Simulation summary

Task: estimate the GGA-PBEsol result for ZrHfGa4 (P6/mmm).
Answer: heat of formation -0.46 eV/atom

Q: What does GGA-PBEsol give for Pd3Cu3Sn2 (Pmmm)?
A: The K_0 is 158 GPa.

Task: estimate the r²SCAN result for Pd2PtNiSi4 (Amm2).
Answer: heat of formation -0.45 eV/atom

Q: What does MACE-MPA-0 (machine-learned potential) give for γ-MoC (P-6m2) (-2% uniaxial strain along [1-100])?
A: The strain energy is 5.490 meV/atom and the stress along the uniaxial loading direction (positive for tension) is -8.673 GPa.

Task: estimate the MACE-MPA-0 (machine-learned potential) result for Ti5N4 (I4/m).
Answer: atomic volume 10.7 Å3/atom

Task: estimate the MACE-MPA-0 (machine-learned potential) result for PtCuPS2 (Cmc2_1).
Answer: heat of formation -0.45 eV/atom

Task: estimate the r2SCAN+SOC result for Hf2FeIn (P4/mmm).
Answer: density of states N(E) averaged over approximately E_F ± 0.2 eV 0.784 states/eV per atom

Task: estimate the rVV10 result for VPd6In (P4/mmm) (pressurized to 10 GPa).
Answer: atomic volume 15.0 Å3/atom

Q: What does GGA-PBEsol give for CuCd2GaTe4 (Pmn2_1)?
A: The heat of formation is -0.29 eV/atom.

Q: What does SCAN give for Mg2MnWO6 (P2_1/c) ((001)-layered antiferromagnetic order) (remark: doubtful: it includes the strain energy of another functional's geometry)?
A: The energy difference ΔE with respect to the ferromagnetically initialised state is -6.56 meV per Mn atom.

Q: What does r2SCAN+rVV10 give for NbNi2 (Immm)?
A: The heat of formation is -0.22 eV/atom.

Q: What does r²SCAN give for CdI3 (C2) (remark: doubtful: two programs disagree under PBEsol)?
A: The extinction coefficient k at 589 nm is 0.004.

Task: estimate the revM11 result for C7H9NO2S (P1) (-0.75% (100) biaxial strain).
Answer: calculated energy band gap 10.41 eV

Task: estimate the MACE-MPA-0 (machine-learned potential) result for Au4Ag4Pb (I4/mmm) (remark: without LO-TO splitting).
Answer: maximum zone-center phonon frequency (no LO-TO splitting) 124 1/cm

Q: What does GGA-PBEsol give for BaLaFe4O7 (I-4)?
A: The atomic volume is 14.1 Å3/atom.

Task: estimate the r²SCAN result for Pt4S (P-42_1c) (remark: doubtful: the average over energy may be far from the value at the Fermi level itself, and can even change the other way).
Answer: density of states N(E) averaged over approximately E_F ± 0.2 eV 0.475 states/eV per atom